DFT results

transition-state theory on RPBE//r2SCAN+rVV10 gives the reaction ZnEt* → Zn* + Et* (further dissociation; following ZnEt2 → ZnEt* + Et*; the grafted Zn is bonded to three Al of the surface) on bare Al(111) (1.10 nm² cell) (remark: not checked against measurements) a log10 of k in 1/s for the activated step at a temperature of 100 °C of 1.1, a log10 of k in 1/s for the activated step at a temperature of 200 °C of 3.4, a log10 of k in 1/s for the activated step at a temperature of 300 °C of 5.0 and a log10 of k in 1/s for the activated step at a temperature of 400 °C of 6.1. HSE06 gives a C dopant on an O site in monoclinic ZrO2 (O site, CN = 3 (Zr), d_avg = 2.09 Å, M = 1 μB (q = +5), 0 μB (q = +4), metastable at q = +4) (remark: it has rearranged away from the named sites; one charge is never the lowest (negative U); the host also self-traps holes; such energies were too low in their lab check) a vertical optical emission energy, defect to valence band, charge +4 before capture of 0.92 eV and a vertical photoionization energy for hole emission from charge state +5 of 4.28 eV. r2SCAN gives an O atom (bonded to 1 Ga and 3 Zn; 3.33 Å from the defect) at interstitial H (charge +1; as a hydroxyl; nearest metals Zn at 2.2 Å, Zn at 2.4 Å, Ga at 2.4 Å, In at 2.7 Å and Zn at 2.8 Å) in non-crystalline In–Ga–Zn oxide with [In]:[Ga]:[Zn] = 1:3:6 (remark: not checked against measurements; a learned potential made the glass; without the cell's charged background, about 0.2 eV higher per unit of positive charge; with the core hole its sign may differ) an O 1s binding energy shift without final-state effects, relative to the O average in the defect-free film of 0.29 eV and a change in the atom's initial-state O 1s binding energy on introducing the defect of 0.01 eV. r2SCAN-D4/SMD//B3LYP-D4 predicts that the Si-Si cleavage reaction between F⁻(aq) and the Si(OH)3-SiH2SiH3 cluster model of silicon (3 added explicit waters, c(etchant) = 1 mol/L, along the associative path) (remark: this method missed its lab check) has a ΔG of the product complex vs. separated reactants (25 °C) of -83.1 kJ mol⁻¹. TASK predicts that Nb_Hf defect near the interface between amorphous HfO2 and the amorphous SiO2 beneath it (at a depth of 0.2 Å in amorphous HfO2 from interface 2, 7-fold coordinated by O) (remark: one site in one model; includes a wider rearrangement of the stack; not converged with the cell's size; the same calculation in HSE06 missed its lab check) has a trap energy E_T − E_V for the -1/-3 transition, with respect to the a-HfO2 valence band of 3.67 eV. optB88-vdW//rev-vdW-DF2 gives the reaction Sc(Me-amd)Cp2(g) + 15/8 SiH2Cl2(g) → ScSi(s) + 5/2 CpH(g) + 7/8 SiHCl3(g) + 3/2 HCN(g) + 17/8 H2(g) + 1/4 N2(g) + 9/8 HCl(g) (Me-amd: N,N'-dimethylacetamidinate) (remark: this method missed its lab check, putting depositions too far uphill) an electronic contribution to the reaction energy of 6.88 eV, a reaction free energy ΔG(T = 200 °C, p_i = 1 bar for each gas) of 2.73 eV, a reaction free energy ΔG(T = 300 °C, p_i = 1 bar for each gas) of 1.99 eV and a reaction free energy ΔG(T = 400 °C, p_i = 1 bar for each gas) of 1.25 eV. LAK with a full core hole on r2SCAN geometries gives an O atom (of a hydroxyl; neighbours Zn at 1.98 Å (which has 4 O), Zn at 2.00 Å (4 O), In at 2.20 Å (5 O); H at 1.007 Å; 1.01 Å from the defect) at interstitial H (charge +1; as a hydroxyl; nearest metals Zn at 2.4 Å, Zn at 2.4 Å, In at 2.6 Å, Ga at 2.7 Å and In at 2.9 Å) in non-crystalline In–Ga–Zn oxide with [In]:[Ga]:[Zn] = 5:1:6 (remark: such values missed their lab check; a learned potential made the glass) an O K-edge XANES onset shift (same atom, with defect minus without) of 2.29 eV and an O K-edge XANES centroid shift (same atom, with defect minus without) of 1.08 eV. rev-vdW-DF2 gives CH3CH2I* dissociation to CH3CHI* + H* on CO/Rh(111) with 9.9 CO species/nm² (cell cross-section 1.01 nm^2) (remark: not checked against measurements; the layer rearranges into a higher form than its reference, and a lower one may exist; an adsorbed state may be short-lived) a ΔE_rxn (species adsorbed separately) of 0.75 eV. HSE06 (partly with r2SCAN force constants) + T-matrix and Boltzmann transport predicts that a Sr dopant on a Zn site in wurtzite ZnO in P6_3mc (neutral charge state, defect density 1×10²⁰ cm⁻³) (remark: the same calculation in r2SCAN missed its lab check) has an avg. phonon-defect relaxation rate 1/τ_def (f = 1.5 THz) of 16 ns⁻¹, an avg. phonon-defect relaxation rate 1/τ_def (f = 2 THz) of 120 ns⁻¹, an avg. phonon-defect relaxation rate 1/τ_def (f = 3 THz) of 49 ns⁻¹ and an avg. phonon-defect relaxation rate 1/τ_def (f = 4 THz) of 34 ns⁻¹. HSE06 ΔSCF on r2SCAN+rVV10 geometries predicts that a C atom (in a molecule with no bond to the surface; bonded to 3 H and C; one of 4 alike) of intact adsorbed Zr(NEtMe)4 on β-Si3N4(0001) (6.0 NH2/nm², 6.0 NH/nm²) (areal coverage of 0.67 per square nanometer) (remark: its lab check passed, but had no case like this) has an E_B(C 1s) (adsorbate-free surface E_vac = 0, calibrated to one experimental line) of 289.30 eV. PBEsol gives interstitial Na in wurtzite BeO in P6_3mc (most stable configuration on the diffusion path) (remark: not checked against measurements) a relaxation volume for q = +1, E_F at the VBM of 14.4 Å^3 and a relaxation volume for q = +1, E_F at the CBM of 22.1 Å^3. ωB97X-D3(BJ) predicts that gaseous CoCp(CO)(thf) (name: carbonyl(cyclopentadienyl)(tetrahydrofuran)cobalt) (remark: a ground state's spin is unsure) has a ZPVE of 5.745 eV. RPBE on rescaled r2SCAN geometries predicts that Br diffusing interstitially in WC in P-6m2 (in its equilibrium configuration Br kicks out a host C atom and occupies its site) (remark: not checked against measurements; the small cell strains the interstitial, raising its energy; the small cell strains the saddle, raising its energy; a lower path may have been missed) has a migration energy for three-dimensional diffusion excluding zero-point energy of 6.10 eV and a migration energy E_m for three-dimensional diffusion including r2SCAN ZPE of 6.09 eV. HISS predicts that C on N's site in Si2N2O in Cmc21 (net spin 1 μB at charge 0 and 0 μB at charge -1) (remark: such values missed their lab check) has a vertical emission energy for radiative electron capture at charge state 0 of 3.13 eV, a vertical photoionisation energy for electron release from charge state -1 of 5.17 eV, a vertical optical emission energy, defect to valence band, charge -1 before capture of 2.26 eV and a vertical photoionization energy for hole emission from charge state 0 of 4.30 eV. r2SCAN gives an In atom (bonded to 6 O; 2.62 Å from the defect) at interstitial H (charge +1; as a hydroxyl; nearest metals In at 2.6 Å, In at 2.6 Å, In at 2.6 Å, In at 2.8 Å and Zn at 2.8 Å) in a-InZnO (In:Zn = 5:1) (remark: not checked against measurements; a learned potential made the glass; includes a lasting rearrangement of the glass; without the cell's charged background, about 0.2 eV higher per unit of positive charge; with the core hole its sign may differ) an In 1s binding energy shift without final-state effects, relative to the In average in the defect-free film of 0.04 eV and a change in the atom's initial-state In 1s binding energy on introducing the defect of -0.12 eV. r2SCAN predicts that a complex of a Mg dopant on a Ga site and a Li dopant on a Ga site in wurtzite GaN (most stable geometry for each charge state) (remark: not checked against measurements) has a relaxation volume for q = -1, E_F at the VBM of 4.8 Å^3, a relaxation volume for q = -1, E_F at the CBM of -0.9 Å^3, a biaxial strain coefficient of the formation energy ((001) plane, tensile strain positive) in charge state -1, Fermi energy at the valence-band maximum of -102 meV/%, a strain sensitivity of the defect formation energy under [100] uniaxial tensile stress, signed minimum over orientations (q = -1, Fermi level at VBM) of -62 meV/% and an upper limit over orientations of the formation energy vs. tensile strain slope, uniaxial stress along [100], charge -1, Fermi energy at the valence band edge of -21 meV/%. r2SCAN on r2SCAN+rVV10 geometries gives a surface Co atom (bonded to 9 Co, and to Cl of the adsorbate; 0.1 Å above the adsorbate-free surface's top heavy atom; one of 6 alike) beside intact adsorbed TiCl4 on bare Co(0001) slab (areal coverage of 1.19 per square nanometer) a ground-state partial charge on Co from Bader analysis of 0.12 e, a final-state Bader charge of Co, including the core-hole charge of -0.01 e, a local spin magnetic moment on Co in the ground state of 1.84 μB, a Co local spin moment in the core-ionized state of 0.49 μB and a difference between the highest and lowest initial-state Co 2p3/2 shifts of like atoms of 0.07 eV. LDA predicts that vacancy-compensated C-doped HfO2 in the antipolar Pbca phase (anion sites 1.56% C, O sites 1.56% vacant) (fully relaxed Hf32CO62 supercell) (remark: not checked against measurements) has an energy above the polar orthorhombic phase (Pca2_1) of -15.4 meV per formula unit. r2SCAN+rVV10 gives an unsupported (100) thin film of polar orthorhombic HfO2 (space group Pmn21) with a thickness of 8 metal-atom layers (indices for (a, b, c) = (3.4, 5.1, 3.8) Å, 2 H2O(ads) per 39 Å² on each side) (remark: the same calculation in HSE06 missed its lab check; sensitive to the arrangement of H; the k-mesh can miss a band edge) an E_vac − E_VBM(bulk) averaged over both surfaces of 6.92 eV. LC-ωPBE-D3(BJ)/SMD//B3LYP-D4 predicts that aqueous hydrolysis, with H3PO4 assisting, of the Si-O bond joining Si(OH)3 and OSi(CH3)3 in a silylated-oxide or low-k-film cluster model (explicit solvation by 3 further H2O, 1 mol dm⁻³ etchant, associative mechanism as an alternative to the lowest route found) (remark: this method missed its lab check; a structure keeps a stray imaginary mode; the vibrations don't confirm a saddle) has a Δ‡G at 25 °C (greatest increase from the reactants or any preceding local minimum) of 83.6 kJ mol⁻¹. harmonic transition-state theory on r2SCAN+rVV10//rev-vdW-DF2 gives the reaction CH2C* → CH2* + C* on Al/Co-terminated CoAl(110) (remark: the same calculation in rev-vdW-DF2 missed its lab check on barriers; the slab's lower magnetic state isn't used) a log10 of the site-normalized backward rate constant in s⁻¹ at unit coverages, 300 °C of -2.5. ωB97M-V//r2SCAN+rVV10 predicts that the reaction Zn(OCH3)* + F* → ZnF(OCH3)(g) at the added Zn atom (originally bonded to 5 F) on ZnF2(110) with an extra ZnF2 formula unit (1.65 nm^2 surface supercell) (remark: not checked against measurements) has a desorption energy (E_des) of the etch product of 2.71 eV. r2SCAN gives w-ZnO with 4.17% Ti and 4.17% compensating vacancies on the cation sublattice (stress-free, single Zn44Ti2O48 special quasirandom structure, collective polarization reversal through the hexagonal-BN-like intermediate) (remark: the same calculation in r2SCAN+rVV10 missed its lab check; real films switch at far lower fields) an intrinsic coercive field from the maximum slope of the switching path, forward of 11.9 MV/cm and an intrinsic coercive field from the maximum slope of the switching path, backward of 11.9 MV/cm. rev-vdW-DF2//r2SCAN+rVV10 predicts that 4H-SiC(0001) with each top Si singly capped by H, 6.1 H per nm² of which are replaced by Br (0.98 nm^2 surface supercell) (remark: on the hexagonally stacked one of this polytype's two terraces; r2SCAN+rVV10 missed its lab check on level shifts) has a vacuum level shift relative to the unmodified surface, referenced to the electrostatic potential deep in the slab of 0.41 eV.